According to LDA, a (0 0 1)-oriented surface of rubidium sodium cadmium oxide RbNaCdO2 (C2/c) (9.6 Å slab) (remark: doubtful: it includes the strain energy of another functional's geometry) has a surface energy per unit area of 0.65 J m⁻².
At the vdW-DF-cx level, a neutral La-on-Au antisite in LiLa2AuO2Te2 (P-4m2) (32-atom cell) shows a computed largest eigenvalue gap in the neighborhood of the Fermi level of 0.465 eV and a computed energy of the lowest unoccupied state relative to the highest occupied state of 0.356 eV.
According to mBEEF, B1 Ba4 O7 (P1) (pair in the middle configuration) has a computed largest eigenvalue gap in the neighborhood of the Fermi level of 2.485 eV and a computed energy of the lowest unoccupied state relative to the highest occupied state of 0.279 eV.
At the r2SCAN level, antimony at the selenium position in Al2 As1 Cu1 Se2 (I-4m2) (sublattice concentration 1/10) shows a unit-cell parameter a of 3.965 Å, a c-axis lattice parameter of 17.12 Å, a ⟨dNN⟩ (dopant site, 4-fold coordination) of 2.569 Å and a per-atom volume change ΔV/V0 of 1.814 %.
According to HSE06, S5 Sc5 Si1(1 0 0) surface (C2/m) (16.5 Å slab) has a computed bandgap of 0.00 eV.
At the HSE06 level, Al2 As2 Ga2 In1 P3 (Cm) shows a volume per atom of 22.3 Å³/atom.
According to HSE06+D3(BJ), Pt1 S4 Se2 Ta2 (C2/m) has an E_form of -1.00 eV atom⁻¹.
At the r2SCAN level, a neutral zirconium self-interstitial in dizirconium carbide (P-3m1) (calculated in a cell of 27 atoms) shows a DOS within ~0.4 eV of EF of 0.791 states/eV per atom.
According to r2SCAN, molybdenum at the niobium position in intermetallic CaNb2Ru3 (P4/mmm) (sublattice concentration 1/8) has a substitutional energy of 1.44 eV.
At the AM05 level, intermetallic MnFe2Ni2 (R-3m) shows a DOS within ~0.4 eV of EF of 1.248 states/eV per atom, a DOS spin polarization near EF of -25.78 % and a highest spin magnetic moment among all atomic sites of 2.971 μB.
According to PBEsol, bismuth at the silicon position (next to 6 Ni, 1 Ru and 6 Si) in ruthenium nickel silicide RuNi3Si4 (R3) (sublattice concentration 1/16) has a DOS within ~0.4 eV of EF of 0.346 states/eV per atom.
At the HSEsol+SOC level, a (0 1 0)-oriented surface of scandium tantalum niobium carbide Sc3Ta2NbC6 (C2/m) (14.3 Å slab) shows a computed bandgap of 0.00 eV.
At the MACE-MPA-0+D3(BJ) (machine-learned potential) level, barium metaniobate (Pbam) shows a Hill shear modulus of 50.63 GPa, a Young's modulus (Voigt–Reuss–Hill average) of 133.0 GPa, a Voigt-Reuss-Hill Poisson ratio ν_VRH of 0.314, a longitudinal wave velocity of the polycrystalline aggregate of 5.859 km s⁻¹, a speed of sound (shear waves, polycrystal) of 3.054 km s⁻¹ and an elastic Debye temperature θD of 419.6 K.
At the PBEsol level, a neutral Ti vacancy in Ti2NbB4 (Immm) (35-atom cell) shows a DOS within ~0.4 eV of EF of 0.370 states/eV per atom.
According to HSE06, intermetallic Pd2In(0 0 1) surface (Pnma) (12.4 Å slab) has a computed bandgap of 0.00 eV.
At the rev-vdW-DF2 level, S3 Sb2 Sc2 Se3 (R3m) shows a computed largest eigenvalue gap in the neighborhood of the Fermi level of 1.194 eV and a computed energy of the lowest unoccupied state relative to the highest occupied state of 1.194 eV.
At the r2SCAN level, a neutral Cu-on-Ga antisite in CuGa4AlTe8 (P-42m) (28-atom cell) shows a mean outward NN displacement Δr around the defect of -0.079 Å and a maximum displacement of a host atom from its unrelaxed position of 0.116 Å.
At the LDA level, Ag2 Cd1 Ge1 Se3 Te1(0 1 0) surface (Cm) (4.2 Å slab) shows an electron affinity (EA) of 4.16 eV.
At the AM05 level, cesium hexafluoroiodate(V) (R-3) (remark: doubtful: it includes the strain energy of another functional's geometry) shows an E_form of -1.92 eV atom⁻¹.
At the r2SCAN level, gallium at the zinc position in a sheet of zinc indium selenide (sublattice concentration 1/4) (remark: doubtful) shows a WF of 5.38 eV.
At the rev-vdW-DF2 level, carbon at the silicon position in 1T-silicon ditelluride (sublattice concentration 1/9) shows a substitutional energy of 3.35 eV.
At the PBEsol+D3 level, a sheet of Sn2Ge2S3Se5 (Pm) (1 layer) shows a computed bandgap of 0.42 eV.
According to r2SCAN, intermetallic HfZrNi2Au (Cmmm) has a ρ_calc of 12.13 g cm⁻³, an average nearest-neighbor distance of 2.567 Å, a unit-cell parameter a of 9.840 Å, a unit-cell edge length b of 9.858 Å, a c-axis lattice parameter of 3.297 Å and a mean nearest-neighbour (NN) distance of hafnium for a coordination number of 6 of 2.634 Å.
According to MACE-MPA-0 (machine-learned potential), a neutral tellurium self-interstitial in mercury zinc telluride Hg7ZnTe8 (Amm2) (32-atom supercell, elemental reference states) (remark: doubtful: the cell, or its vacuum, may be too small for this result) has a formation enthalpy of 1.38 eV.